compound  symmetry  system  theory  isotropic Migdal–Eliashberg critical temperature [K]  expt.
Ti4BN2  Cmcm  -  isotropic Eliashberg theory in r2SCAN  0.0  -
orthorhombic Y2SbSe  Pmmn, orthorhombic  -  isotropic Eliashberg theory in r2SCAN  0.2  -
orthorhombic Zr2TiC3  Immm, orthorhombic  spin-orbit: if heavy  isotropic Eliashberg theory in r2SCAN  0.0  -
rhombohedral V3N2  R-3c, rhombohedral  -  isotropic Eliashberg theory in r2SCAN  9.9  -
Ti2Mo3  R-3m  spin-orbit: if heavy  isotropic Eliashberg theory in r2SCAN  2.4  Ti0.4Mo0.6 (alloy, β, Im-3m): superconducting temperature 1.4 K (polycrystal, quenched from 1100 °C, magnetic)
cubic Cu2ZrGa  Fm-3m, cubic  spin-orbit: if heavy  isotropic Eliashberg theory in r2SCAN  0.6  -
trigonal Mg2ZrN2  P-3m1, trigonal  -  isotropic Eliashberg theory in r2SCAN  0.1  -
rhombohedral YZrN2  R-3m, rhombohedral  -  isotropic Eliashberg theory in r2SCAN  1.9  -
rhombohedral Sr4CaAl9  R-3m, rhombohedral  -  isotropic Eliashberg theory in r2SCAN  0.2  -
tetragonal Ti4TaC4  I4/m, tetragonal  -  isotropic Eliashberg theory in r2SCAN  1.5  -
cubic TbPdCu4  F-43m, cubic  -  isotropic Eliashberg theory in PBEsol  0.0  -
orthorhombic Tb3ReB7  Cmcm, orthorhombic  -  isotropic Eliashberg theory in PBEsol  3.4  -